Crystal	Functional	Result
cubic Mg₂Si(111)/tetragonal CaGeN₂(001) interface	r²SCAN+rVV10	work of separation 1.56 J/m²; shortest distance across 1.85 Å; interface dipole 0.138 eV
C2/c Ta6S(10-1) on P4/nmm Ba2OTe(001)	r²SCAN+rVV10	shortest distance across 2.96 Å; interface dipole 1.61 eV